Simulation summary

With DD-PBE0 on HSE06 geometries, we obtain for the Ga-Ge pair (GaAl–GeAl) in AlN (charge 0, spin 1/2, about Cs symmetry, nucleus: Al with 4 N at 1.89 to 1.91 Å, 2.93 Å from the atom with the most spin, mean of 2 alike) (remark: this charge is never the stable one) an e²qQ/h of ²⁷Al of -1.73 MHz and a spin density integrated over the atom's Voronoi cell of 0.031 electrons.